crystal  symmetry  system  method  remark  result
bare Ru(0001)  -  Cl atom (bonded to Nb, and to 2 Ru of the surface; one of 2 alike) of intact adsorbed NbCl5, coverage 0.99 per nm²  PBEsol ΔSCF on r²SCAN+rVV10 geometries  its lab check passed, but had no case like this  Cl 2p3/2 binding energy (referenced to the Fermi level, calibrated to one measured line) 198.94 eV
glassy InGaZnO4  -  O atom (bonded to 1 In, 1 Ga and 1 Zn; 2.62 Å from the defect) at an O vacancy holding one H (charge -1; as H on metal; the missing O was bonded to 2 Ga and 1 Zn; nearest metals In at 2.0 Å, In at 2.1 Å, In at 2.4 Å, Ga at 2.8 Å and Ga at 3.5 Å)  r2SCAN  such values missed their lab check; a learned potential made the glass; it may ionize in a larger cell; metals trap two of the electrons, and in HSE06 such forms are almost never as stable as charge +1  ¹⁷O NMR quadrupolar coupling parameter C_Q 6.16 MHz; quadrupolar asymmetry parameter η_Q 0.20
α-cristobalite SiO2(101) with 2.4 OSiMe3 and 2.4 OH per nm²  -  O atom (bonded to O and Si of the surface; accepting an H bond from O) of adsorbed atomic O, coverage 0.61 per nm²  PBEsol ΔSCF on r²SCAN+rVV10 geometries  not checked against measurements; one of several forms of this termination; at best metastable, as a reacted form is lower; a bond of the surface opens; less sure, as electrons probably drifted into a level that the hole pulls down  O 1s chemical shift referenced to the oxygen atom bonded to 2 H in the free H2O molecule -1.60 eV
H-terminated Si(110) (one H per surface Si atom)  -  etch step (*Si)(*SiH)2SiH + Cl2(g) → (*Si)(*SiH)2SiCl + HCl(g) (Cl2 replacing H), in-plane cell area of 1.25 nm²  r²SCAN+rVV10  -  change in perpendicular dipole moment per cell from the starting surface to the end of the step (positive towards the vacuum, any evolved gas removed) -0.11 e Å
bare m-HfO2(-111) surface  -  ordered monolayer of the carboxylic acid C11H5F17O2 (R-COOH → RCOO* + H*, R = 1H,1H,2H,2H-perfluorodecyl, H* on a surface anion)  BEEF-vdW on rev-vdW-DF2 geometries  this kind of calculation missed its lab check  preferred areal density based on per-molecule energy (2.29 versus 3.44) 2.29 molecules/nm²
cyclo-CCCH(O)CHCHCH_ads at the Mo(321) surface  -  -  rev-vdW-DF2  -  minimum adsorbate–surface O–Mo distance 2.07 Å; minimum adsorbate–surface C–Mo distance 2.22 Å; O–C bond length in the adsorbate 1.45 Å; largest C-C bond length inside the adsorbate 1.56 Å
tetragonal PbTiO3  -  point defect Si_Pb  r²SCAN with HSE06 band edges  a lower state may be missing  lower limit of the stable charge states 0.00 e
C-doped SiGe (F-43m, 6.25% of Ge sites substituted, 1.5×10²¹ cm⁻³)  -  ordered alloy supercell, periodic charge-neutral doping, pristine r2SCAN lattice constants, SOC not included  r2SCAN  not checked against measurements  L-valley energy relative to the conduction band minimum in the undoped host 0.421 eV
bare Cu(111)  -  reaction HfCl4 → HfCl3* + Cl* at a full inhibitor layer of ethanol (bound by EtOH → C2H5O* + ½ H2; 4.7 per nm²), 1.48 nm² cell  r²SCAN+rVV10  not checked against measurements; includes a rearrangement of the surface; the inhibitors move aside, over an unknown barrier; the top may be a constrained point on the way into the layer  apparent barrier (transition state vs. separated reactants) -0.08 eV; change in transition-state energy on inhibition, inhibited minus uninhibited, most favourable site on each surface 1.03 eV
beta-Ga2O3  -  point defect Si_Ga, charge +1, at a 4-fold site of Ga, Cs symmetry, local vibrational mode: the 4th highest of 4, mostly of atoms other than the defect's Si  r2SCAN  may lie within the host's longitudinal optical band  fraction of the mode's kinetic energy on one O atom 1.66 Å from the defect Si atom 0.39; kinetic energy distribution (KED) fraction for the most strongly contributing of 3 O atoms located 1.65 Å from the defect Si 0.19; fraction of the mode's kinetic energy on an O atom 1.65 Å from the defect's Si (2nd largest fraction among 3 such atoms) 0.15; kinetic energy distribution (KED) fraction for the 3rd most contributing of 3 O atoms located 1.65 Å from the defect Si 0.14; proportion of the vibrational mode's kinetic energy localised on the silicon of the defect 0.03
clean (100)-oriented TiN surface  -  reaction MoCp2H2 → MoH2(C5H5)* + C5H5* (MoCp2H2 = bis(cyclopentadienyl)dihydridomolybdenum), supercell area of 1.16 nm²  r²SCAN+rVV10  crowded by its periodic images  smallest of the 5 scissile molybdenum–carbon bond distances at the transition state 2.96 Å; longest of the 5 scissile Mo–C bond lengths in the TS geometry 5.20 Å; lower bound on the imaginary frequency of the transition state 55 1/cm; ΔZPE‡ relative to the separated reactants -0.09 eV
GaN  P63mc  ordered substitutional alloy with Sc occupying 1/2 of the Ga sites, B4 parent lattice, cell formula GaScN2, cell symmetry P3m1, total charge 0, complete (0001) planes of Sc, [0001] tensile test under uniaxial stress conditions  r2SCAN  -  interatomic distance of the most elongated Sc-N neighbor pair at 22.5% strain in tension 2.700 Å
the gas-phase dissociation AlHMeCl⁺ → AlHMe + Cl⁺  -  -  ωB97M-V//ωB97X-D3(BJ)  not checked against measurements  E_diss at 0 K 8.43 eV
aqueous-phase Si-O bond-breaking reaction between the HF2⁻ anion and SiH3-OH  -  associative pathway, 3 additional explicit waters, etchant concentration 1 mol/L  r²SCAN-D4/SMD//B3LYP-D4  this method missed its lab check  maximum Gibbs energy rise from the reactants or any minimum to a later transition state at 25 °C 46.6 kJ/mol; per-bond log10 TST rate (rate in s⁻¹) for 1 M etchant at T = 25 °C 4.6